Task: estimate the r2SCAN result for Mn4SnS8 (space group R-3m).
Answer: net spin moment (with spin-orbit coupling) 14.10 μB per formula unit

Q: What does r2SCAN give for Ba2Sc3Sn4 (space group P21/c)?
A: The net spin moment (with spin-orbit coupling) is 0.92 μB per formula unit.

Task: estimate the r2SCAN result for BaCa<sub>2</sub>Au (space group Cmcm).
Answer: net spin moment (with spin-orbit coupling) 0.16 μB per formula unit

Q: What does r2SCAN give for Ba<sub>4</sub>RhAu<sub>2</sub> (space group C2/m)?
A: The net spin moment (with spin-orbit coupling) is 0.35 μB per formula unit.

Task: estimate the r2SCAN+rVV10 result for Y<sub>6</sub>PtSb<sub>2</sub> (space group P-62m).
Answer: net spin moment (with spin-orbit coupling) 4.42 μB per formula unit

Task: estimate the r2SCAN result for Ba4RhSb (space group C2/c).
Answer: net spin moment (with spin-orbit coupling) 0.31 μB per formula unit

Q: What does r2SCAN give for K4AcPu3O12 (space group I4/mmm)?
A: The net spin moment (with spin-orbit coupling) is 6.65 μB per formula unit.

Task: estimate the r2SCAN+U result for Sr<sub>8</sub>CaCu<sub>4</sub>Re<sub>3</sub>O<sub>24</sub> (space group Pm-3m).
Answer: net spin moment (with spin-orbit coupling) 1.00 μB per formula unit

Q: What does r2SCAN+rVV10 give for Cs<sub>2</sub>KNp<sub>3</sub>S<sub>8</sub> (space group R3m)?
A: The net spin moment (with spin-orbit coupling) is 7.62 μB per formula unit.

Q: What does r2SCAN+rVV10 give for Ba<sub>6</sub>Bi<sub>2</sub>NSe (space group P2<sub>1</sub>/c)?
A: The net spin moment (with spin-orbit coupling) is 0.90 μB per formula unit.

Q: What does r2SCAN+U give for PbMn<sub>2</sub>SnO<sub>6</sub> (space group R3)?
A: The net spin moment (with spin-orbit coupling) is 8.00 μB per formula unit.

Task: estimate the r2SCAN+U+rVV10 result for K3TlFe2Cl9 (space group Cm).
Answer: net spin moment (with spin-orbit coupling) 1.00 μB per formula unit

Task: estimate the r2SCAN+U result for KHg<sub>2</sub>Np<sub>3</sub>Cl<sub>12</sub> (space group C2/m).
Answer: net spin moment (with spin-orbit coupling) 9.62 μB per formula unit

Q: What does r2SCAN give for Hf3Co2 (space group C2/m)?
A: The net spin moment (with spin-orbit coupling) is 0.27 μB per formula unit.

Task: estimate the r2SCAN+rVV10 result for Sr6Sb2PS (space group P21/c).
Answer: net spin moment (with spin-orbit coupling) 0.98 μB per formula unit

Task: estimate the r2SCAN result for Ba12SrAu6 (space group Im-3).
Answer: net spin moment (with spin-orbit coupling) 0.63 μB per formula unit